DFT results

| Formula | Symmetry | Method | Remark | Result |
|---|---|---|---|---|
| triclinic Li7Ni5V6O24 | #2 | r2SCAN+U | the magnetic order is undecided | net magnetic moment μ 0.2 μB/atom |
| orthorhombic BaMg2Pt | #63 | r2SCAN | - | G-modulus 21 GPa; E-modulus 53 GPa |